- ZnGe in C2/m, No. 12: HSEsol density of states within about 0.2 eV of the Fermi level 0.179 states/eV per atom, mean Fermi velocity 9.426 10⁵ m/s
- WRh2Cu in I4/mmm: HSE06 density of states within about 0.2 eV of the Fermi level 0.351 states/eV per atom, mean Fermi velocity 6.977 10⁵ m/s
- Heusler ScPt2In: SCAN density of states within about 0.2 eV of the Fermi level 0.422 states/eV per atom, mean Fermi velocity 8.220 10⁵ m/s
- Pd5Zn in Cmmm, No. 65: PBEsol density of states within about 0.2 eV of the Fermi level 1.046 states/eV per atom
- La2AgGa3 in P3m1, No. 156: PBEsol+SOC density of states within about 0.2 eV of the Fermi level 0.306 states/eV per atom
- Pd3Ni3GeSi2 in P-6, No. 174: LDA density of states within about 0.2 eV of the Fermi level 0.268 states/eV per atom
- LaZnGa2 in R-3m, No. 166, at the lattice parameters of LaAuGa2: LAK density of states within about 0.2 eV of the Fermi level 0.327 states/eV per atom, mean Fermi velocity 6.312 10⁵ m/s
- La2MnCoSi6 in Amm2, No. 38, (001) plane strained biaxially by -2.25%: MGGAC density of states within about 0.2 eV of the Fermi level 0.416 states/eV per atom
- ZrCoNiSi2 in I-4m2, +2% uniaxial strain along [001], other dimensions held: OFR2 density of states within about 0.2 eV of the Fermi level 0.530 states/eV per atom, spin polarisation near the Fermi level 13.06 %, largest spin moment on one atom 0.631 μB, energy relative to the unstrained cell 4.385 meV/atom, uniaxial stress, positive in tension 5.938 GPa
- GaAsSiO in P4/nmm, No. 129: HSE06 density of states within about 0.2 eV of the Fermi level 0.149 states/eV per atom
- Ta4Mo in R-3m, No. 166, +1.5% axial strain in the [11-20] direction: OFR2 density of states within about 0.2 eV of the Fermi level 1.065 states/eV per atom, energy relative to the unstrained cell 1.993 meV/atom, uniaxial stress, positive in tension 2.647 GPa
- MgScGe2 in P4/mmm: HISS density of states within about 0.2 eV of the Fermi level 0.364 states/eV per atom, shear modulus (Hill average) 24.19 GPa, Young's modulus (Hill average) 65.70 GPa, elastic constant C11 92.33 GPa, elastic constant C12 70.29 GPa, elastic constant C13 52.94 GPa
- ZrWB4 in Immm, No. 71: HSE06 density of states within about 0.2 eV of the Fermi level 0.214 states/eV per atom
- Ni2GaSi in P63/mmc, on the lattice of Ni2GaAl: PBEsol density of states within about 0.2 eV of the Fermi level 0.311 states/eV per atom
- Ti4Ru3Cu in Pmmm, No. 47: LDA density of states within about 0.2 eV of the Fermi level 0.632 states/eV per atom
- La4AsPBr4 in C2/m: r2SCAN+D3(BJ) density of states within about 0.2 eV of the Fermi level 0.341 states/eV per atom